Simulation summary

Calculations on the reaction O-H* + Ru(dmbd)(CO)3 → O-Ru(CO)3(dmbd·H)* (Ru(dmbd)(CO)3 = tricarbonyl(2,3-dimethylbutadiene)ruthenium) at a full inhibitor layer of trimethoxy(propyl)silane (bound by Si(nPr)(OMe)3 + H* → SiC5H13O2* + CH4O; 2.8 per nm²), less one molecule per cell, on amorphous SiO2 film surface with an areal OH density of 4.1/nm² (1.45 nm² cell) with r2SCAN+rVV10 (remark: an unconfirmed saddle; one patch of a glass that a learned potential made; the slab has a lower form) yield a d_TS(H–C), reacting atoms of 1.43 Å, a d_TS(Ru–O), reacting atoms of 2.17 Å, a d_TS(O–H), reacting atoms of 1.24 Å and a d_TS(Ru–C), reacting atoms of 2.26 Å.
With r2SCAN+rVV10, we obtain for the reaction O-H* + Hf(MeCp)2Me2 → O-Hf(MeCp)Me2* + MeCpH (Hf(MeCp)2Me2 = dimethylbis(methylcyclopentadienyl)hafnium) at a full inhibitor layer of butanethiol (bound by BuSH + OH* → C4H9S* + H2O; 3.3 per nm²) on amorphous HfO2 film surface with an areal OH density of 6.7/nm² (1.19 nm² cell) (remark: a surface atom is drawn up, over an unknown barrier; an unconfirmed saddle; one patch of a glass that a learned potential made) a d_TS(H–C), reacting atoms of 1.20 Å, a d_TS(Hf–O), reacting atoms of 2.16 Å, a d_TS(O–H), reacting atoms of 1.50 Å, a shortest reacting Hf–C distance at the TS (of 5) of 2.77 Å and a reacting Hf-C distance at the transition state, longest of 5 of 2.85 Å.
Calculations on the reaction [C6H5N]H* + Ru(EtCp)2 → [C6H5N]Ru(EtCp)* + EtCpH (Ru(EtCp)2 = bis(ethylcyclopentadienyl)ruthenium) at a full inhibitor layer of aniline (bound by aniline + OH* → C6H6N* + H2O; 2.7 per nm²) on amorphous TiO2 with 4.1 OH per nm² (1.46 nm² cell) with r2SCAN+rVV10 (remark: an unconfirmed saddle; one patch of a glass that a learned potential made) yield a d_TS(H–C), reacting atoms of 1.39 Å, a d_TS(Ru–N), reacting atoms of 2.10 Å, a d_TS(N–H), reacting atoms of 1.35 Å, a shortest reacting Ru–C distance at the TS (of 5) of 2.18 Å and a reacting Ru-C distance at the transition state, longest of 5 of 3.04 Å.
Calculations on the reaction N-H* + Ru(EtCp)2 → N-Ru(EtCp)* + EtCpH (Ru(EtCp)2 = bis(ethylcyclopentadienyl)ruthenium) at a full inhibitor layer of methanesulfonic acid (bound by MeSO3H + NH2* → CH3SO3* + NH3; 3.4 per nm²) on amorphous Si3N4 with surface densities of 4.3 NH2 and 4.3 NH per nm² (1.16 nm² cell) with r2SCAN+rVV10 (remark: one patch of a glass that a learned potential made; the slab has a lower form) yield a d_TS(H–C), reacting atoms of 1.39 Å, a d_TS(Ru–N), reacting atoms of 2.35 Å, a d_TS(N–H), reacting atoms of 1.37 Å, a shortest reacting Ru–C distance at the TS (of 5) of 2.47 Å and a reacting Ru-C distance at the transition state, longest of 5 of 4.01 Å.